DFT results

Calculations on the (Zr_Al + Si_Al) complex in sapphire (Al2O3) (charge -1, spin 1/2, about C1 symmetry, nucleus: Al with 6 O at 1.71 to 2.15 Å, 3.38 Å from the atom with the most spin) with DD-PBE0 on HSE06 geometries (remark: this charge is never the stable one; the isotropic part lacks core polarization) yield an isotropic ²⁷Al hyperfine coupling a of 15.1 MHz and an axial ²⁷Al hyperfine coupling b (A∥ = a + 2b) of 1.02 MHz. With DD-PBE0 on HSE06 geometries, we obtain for the (V_O + Al_Ti) complex in tetragonal SrTiO3 (charge +2, spin 1/2, on the O site with 4 Sr and 2 Ti at a mean 2.49 Å, about C1 symmetry, nucleus: Al with 5 O at 1.78 to 1.85 Å, part of the defect, 1.84 Å from the atom with the most spin) (remark: some of the distortion may be the host's own; the isotropic part lacks core polarization) an isotropic ²⁷Al hyperfine coupling a of -28.4 MHz and an axial ²⁷Al hyperfine coupling b (A∥ = a + 2b) of -0.81 MHz.